Computed values

| compound | system | functional | remark | Br 3d5/2 binding energy shift relative to Br bonded to Br in gas-phase Br₂ [eV] |
|---|---|---|---|---|
| hydroxylated monoclinic HfO₂(-111) surface (2.3 terminal OH/nm², 2.3 bridging OH/nm²) | Br atom (bonded to Br; accepting an H bond from O) of intact adsorbed Br2, coverage 0.76 per nm² | HSE06 ΔSCF on r2SCAN+rVV10 geometries | not checked against measurements | -2.82 |